{"formula": "ZrPd6Ga", "sg": "P4/mmm", "case": "In substituting for Pd (next to 2 Ga, 8 Pd and 2 Zr), 1 in 24", "xc": "r2SCAN", "a-axis length [angstrom]": 3.964, "unit-cell parameter c [angstrom]": 7.904, "average nearest-neighbor distance at the 12-coordinate dopant site [angstrom]": 2.850, "relative change in volume per atom [%]": 1.166}
{"formula": "Ta2NbMo5", "sg": "I4/mmm, No. 139", "xc": "r2SCAN", "a-axis length [angstrom]": 4.526, "unit-cell parameter c [angstrom]": 12.80, "ρ_calc [g cm⁻³]": 11.84, "nearest-neighbor distance averaged over all atoms [angstrom]": 2.765, "minimum nearest-neighbour distance [angstrom]": 2.759}
{"formula": "V2S3", "sg": "P-1", "xc": "PBEsol", "a-axis length [angstrom]": 5.532, "unit-cell edge length b [angstrom]": 5.617, "unit-cell parameter c [angstrom]": 6.484}
{"formula": "alpha-plumbic oxide", "case": "Pb-site Nb, x_Nb = 12.5%", "xc": "r2SCAN", "a-axis length [angstrom]": 5.047, "unit-cell edge length b [angstrom]": 5.974, "unit-cell parameter c [angstrom]": 5.432, "average nearest-neighbor distance at the 6-coordinate dopant site [angstrom]": 2.023, "relative change in volume per atom [%]": -0.422}
{"formula": "Ta2WCN2", "sg": "P1, No. 1", "xc": "r2SCAN", "a-axis length [angstrom]": 2.885, "unit-cell edge length b [angstrom]": 5.164, "unit-cell parameter c [angstrom]": 5.228}
{"formula": "Ag2GeTe3", "sg": "Cmc2_1, No. 36", "xc": "HSE06", "a-axis length [angstrom]": 13.37, "unit-cell edge length b [angstrom]": 7.758, "unit-cell parameter c [angstrom]": 7.307, "ρ_calc [g cm⁻³]": 5.881, "nearest-neighbor distance averaged over all atoms [angstrom]": 2.647, "minimum nearest-neighbour distance [angstrom]": 2.558}
{"formula": "La3Ir2PtSn3", "sg": "P31m, No. 157", "case": "Sn-site Bi, 1 of 9 replaced", "xc": "r2SCAN", "a-axis length [angstrom]": 7.609, "unit-cell parameter c [angstrom]": 4.215, "average nearest-neighbor distance at the 4-coordinate dopant site [angstrom]": 2.959, "relative change in volume per atom [%]": 0.770}
{"formula": "TaCo4Cu", "sg": "F-43m", "xc": "r2SCAN", "a-axis length [angstrom]": 6.615}
{"formula": "Mo2SSe3", "sg": "Pmm2, No. 25", "xc": "r2SCAN+rVV10", "a-axis length [angstrom]": 3.272, "unit-cell edge length b [angstrom]": 12.96, "unit-cell parameter c [angstrom]": 5.663}
{"formula": "Hf3TiSe8", "sg": "R-3m, No. 166", "xc": "HSE06+D3", "a-axis length [angstrom]": 7.384, "unit-cell parameter c [angstrom]": 19.41, "ρ_calc [g cm⁻³]": 6.605, "nearest-neighbor distance averaged over all atoms [angstrom]": 2.605, "mean nearest-neighbour (NN) distance of hafnium for a coordination number of 6 [angstrom]": 2.651}
{"formula": "TiGeN2O", "sg": "Cc, No. 9", "case": "Ge-site Al, 1 of 6 replaced", "xc": "r2SCAN", "a-axis length [angstrom]": 9.796, "unit-cell edge length b [angstrom]": 5.986, "unit-cell parameter c [angstrom]": 5.267, "average nearest-neighbor distance at the 4-coordinate dopant site [angstrom]": 1.838, "relative change in volume per atom [%]": 0.423}
{"formula": "cadmium silicon diphosphide chalcopyrite", "case": "Si-site Sb, 1 of 8 replaced", "xc": "r2SCAN", "a-axis length [angstrom]": 5.731, "unit-cell parameter c [angstrom]": 10.67, "average nearest-neighbor distance at the 4-coordinate dopant site [angstrom]": 2.572, "relative change in volume per atom [%]": 3.077}
{"formula": "Ti8C3N4", "sg": "C2/m", "xc": "r2SCAN", "a-axis length [angstrom]": 8.526, "unit-cell edge length b [angstrom]": 8.538, "unit-cell parameter c [angstrom]": 6.026}
{"formula": "Sr5Pt2Sn", "sg": "I4/mcm, No. 140", "case": "Sr-site Ca (3-fold site), x_Ca = 5%", "xc": "r2SCAN", "a-axis length [angstrom]": 8.232, "unit-cell parameter c [angstrom]": 15.32, "average nearest-neighbor distance at the 3-coordinate dopant site [angstrom]": 3.098, "relative change in volume per atom [%]": -0.744}
{"formula": "D022 VPd3", "sg": "I4/mmm, No. 139", "case": "vanadium-site Mo, x_Mo = 12.5%", "xc": "r2SCAN", "a-axis length [angstrom]": 3.853, "unit-cell parameter c [angstrom]": 7.827, "average nearest-neighbor distance at the 12-coordinate dopant site [angstrom]": 2.736, "relative change in volume per atom [%]": 0.408}
{"formula": "Pd6InSb", "sg": "P-6m2, No. 187", "case": "In-site Ga, 1 of 6 replaced", "xc": "r2SCAN", "a-axis length [angstrom]": 5.666, "unit-cell parameter c [angstrom]": 4.589, "average nearest-neighbor distance at the 12-coordinate dopant site [angstrom]": 2.784, "relative change in volume per atom [%]": -0.636}